Calculated properties

Nb2TiMg in Pm by DFT-r2SCAN -> maximum atomic magnetic moment μ_max 0.87 μB, μ_0M_s 0.00 T, abs((N_↑ − N_↓)/(N_↑ + N_↓)) at E_F 0.00 %, energy of the lowest non-ferromagnetic order relative to the ferromagnetic state -7 meV per magnetic atom
BiInTi3 in I4/mmm by r²SCAN+rVV10 -> maximum atomic magnetic moment μ_max 1.02 μB, μ_0M_s 0.00 T, abs((N_↑ − N_↓)/(N_↑ + N_↓)) at E_F 0.00 %, energy of the lowest non-ferromagnetic order relative to the ferromagnetic state -22.6 meV per magnetic atom
Ga10MnLa2 in I4/mmm by DFT-r2SCAN (remark: the magnetic order is undecided) -> maximum atomic magnetic moment μ_max 3.09 μB, μ_0M_s 0.13 T, abs((N_↑ − N_↓)/(N_↑ + N_↓)) at E_F 36 %, energy of the lowest non-ferromagnetic order relative to the ferromagnetic state 3.9 meV per magnetic atom
IrV2O7 in C2 by r²SCAN+rVV10 -> maximum atomic magnetic moment μ_max 0.29 μB, μ_0M_s 0.05 T, abs((N_↑ − N_↓)/(N_↑ + N_↓)) at E_F 18 %, energy of the lowest non-ferromagnetic order relative to the ferromagnetic state 5 meV per magnetic atom
Cs2Cu3AuF11 in P1 by r²SCAN+U -> maximum atomic magnetic moment μ_max 0.81 μB, μ_0M_s 0.04 T, energy of the lowest non-ferromagnetic order relative to the ferromagnetic state -25.2 meV per magnetic atom
FeSi3 in Cmmm by DFT-r2SCAN (remark: the magnetic order is undecided) -> maximum atomic magnetic moment μ_max 0.16 μB, μ_0M_s 0.00 T, abs((N_↑ − N_↓)/(N_↑ + N_↓)) at E_F 0.00 %, energy of the lowest non-ferromagnetic order relative to the ferromagnetic state -1 meV per magnetic atom
Co2Cu3Sr2N3 in Amm2 by DFT-r2SCAN (remark: the magnetic order is undecided) -> maximum atomic magnetic moment μ_max 2.00 μB, μ_0M_s 0.17 T, abs((N_↑ − N_↓)/(N_↑ + N_↓)) at E_F 24 %
La3O4 in R-3m by DFT-r2SCAN (remark: the magnetic order is undecided) -> maximum atomic magnetic moment μ_max 0.06 μB, μ_0M_s 0.08 T
Co5Ta3B2 in P4/mbm by DFT-r2SCAN -> maximum atomic magnetic moment μ_max 1.23 μB, μ_0M_s 0.00 T, abs((N_↑ − N_↓)/(N_↑ + N_↓)) at E_F 0.00 %, energy of the lowest non-ferromagnetic order relative to the ferromagnetic state -6 meV per magnetic atom
Fe2CuO2F4 in P42nm by r²SCAN+U -> maximum atomic magnetic moment μ_max 3.97 μB, μ_0M_s 0.12 T, energy of the lowest non-ferromagnetic order relative to the ferromagnetic state -120 meV per magnetic atom
AlHg3CuO5 in P21 by r²SCAN+rVV10 -> maximum atomic magnetic moment μ_max 0.60 μB, μ_0M_s 0.00 T, energy of the lowest non-ferromagnetic order relative to the ferromagnetic state -21 meV per magnetic atom
Cu3AlO6 in Ia-3 by DFT-r2SCAN -> maximum atomic magnetic moment μ_max 0.91 μB, μ_0M_s 0.00 T, energy of the lowest non-ferromagnetic order relative to the ferromagnetic state -25 meV per magnetic atom